Q: What does r²SCAN+rVV10 give for the reaction N-Hf(NEtMe)3* + N2H4 → N-Hf(NEtMe)2(NHNH2)* + HNEtMe (co-reactant's ligand exchange; following N-H* + Hf(NEtMe)4 → N-Hf(NEtMe)3* + HNEtMe; the grafted Hf is bonded to one NH and one NH2 of the surface) on β-Si$_3$N$_4$(0001) terminated with 6.0 NH$_2$ and 6.0 NH groups per nm² (1.50 nm² cell)?
A: The Hf-N bond length of the newly formed bond in the product is 2.03 Å.

Q: What does r²SCAN+rVV10 give for the reaction HfCl4 → HfCl3* + Cl* (dissociative adsorption) on unpassivated GaN(10$\bar{1}$0) surface (0.99 nm² cell)?
A: The Hf-N bond length of the newly formed bond in the product is 2.13 Å and the Cl-Ga bond length of the newly formed bond in the product is 2.19 Å.

Q: What does r²SCAN+rVV10 give for the reaction OH* + triazole → C2H2N3* + H2O (triazole = 1,2,4-triazole) on amorphous HfO$_2$ film surface with an areal OH density of 6.7/nm² (1.19 nm² cell) (remark: one patch of a glass that a learned potential made)?
A: The length of the new Hf-N bond in the product is 2.24 Å.

Q: What does r²SCAN+rVV10 give for the reaction N-H* + Hf(NMe2)4 → N-Hf(NMe2)3* + HNMe2 (Hf(NMe2)4 = tetrakis(dimethylamido)hafnium) on amorphous Si2N2O with 1.7 NH2, 3.4 OH and 3.4 NH per nm² (1.18 nm² cell) (remark: its edge-sharing tetrahedra may be unusually reactive; one patch of a glass that a learned potential made; the slab has a lower form)?
A: The length of the new Hf-N bond in the product is 2.16 Å.